DFT results

crystal, space group, lab value, theory, remark, calculated band gap [eV]
orthorhombic Na₃Sr₂SbO₆, Fddd, -, PBE0, -, 4.77
monoclinic Sr₅Ta₂O₁₀, P2₁, -, DD-r2SCANH with spin-orbit coupling, -, 6.14
monoclinic Zn₂Si₂As₃P, C2, -, HSE06, -, 1.77
trigonal HfW₂O₈, P3̄m1, -, HSE06, -, 5.31
hexagonal Mg₄MnB₁₀, P6/mmm, -, r2SCAN, -, 0.00
HgTe, F-43m, band gap = 0.0 eV (300 K), HSE06, -, 0.00
Sm3AuO6, P-1, -, DD-r2SCANH, 4f levels left out, 4.11
monoclinic CdSb₂S₄, C2/m, -, HSE06, -, 2.21